Compound	Case	Theory	E_def(surface) [eV]	Adsorbate deformation energy [eV]	Interaction energy between the distorted adsorbate and distorted surface [eV]	Dispersion component of the adsorption energy from the nonlocal correlation functional [eV]	Zero-point energy change upon adsorption (ΔZPE) [eV]	top harmonic vibrational wavenumber of the adsorbate [1/cm]
TiI4 adsorbed on Si(111), with one H on each top Si atom	coverage 0.87 per nm², intact	r²SCAN+rVV10	0.00	0.00	-0.42	-0.35	0.01	335